{"compound": "hydroxylated (101) surface of α-cristobalite SiO2, 4.9 OH nm⁻², all single silanols", "system": "reaction O-Zr(C5H5)(NMe2)2* + O3 → O-Zr(NMe2)2(C5H5O3)* (oxidant's insertion; following O-H* + ZrCp(NMe2)3 → O-Zr(C5H5)(NMe2)2* + HNMe2; the grafted Zr is bonded to one O of the surface), 1.63 nm² cell", "method": "r2SCAN+rVV10", "remark": "an electron probably moves on adsorption; the surface has already gained unpaired spins", "zero-point energy correction to the activation energy from the adsorbed state [eV]": 0.00, "ΔZPE_ads before reaction [eV]": 0.03}
{"compound": "Si(111), with one F on each top Si atom", "system": "etch step (*Si)2SiF2 + HCl(g) → (*Si)SiClF2 + *SiH (HCl breaking the Si-Si back bond; once the site has reacted with 1 F2), 1.15 nm² cell", "method": "r2SCAN+rVV10", "remark": "an adsorbed atom starts beneath the surface", "ZPE correction to the activation energy from the adsorbed state [eV]": -0.05, "zero-point vibrational energy (ZPVE) contribution to the transition state energy relative to isolated reactants [eV]": -0.03, "ZPE correction to E_ads (before reaction) [eV]": 0.02}
{"compound": "H-covered Si(001)-2×1", "system": "reaction SnCl2(g) + H* → SnHCl2* (insertion in a surface bond) at a surface Ge atom next to Ge, 2.36 nm² cell", "method": "r2SCAN+rVV10", "zero-point energy correction to the activation barrier from the adsorbed state [eV]": -0.05, "ZPE contribution to the barrier height measured from the separated reactants [eV]": -0.04, "ZPE correction to E_ads (before reaction) [eV]": 0.01, "zero-point correction to the reaction energy (from the separated reactants to the product) [eV]": 0.01}
{"compound": "Mo(110) + 0.9 F nm⁻² (terrace)", "system": "etch step *MoO2F + *F → MoO2F2(g) (the Mo is an adatom, and takes F from the terrace), 1.12 nm² cell", "method": "r2SCAN+rVV10", "ZPVE correction to the reaction barrier [eV]": 0.00, "zero-point contribution to ΔE_rxn to the separated products [eV]": 0.03}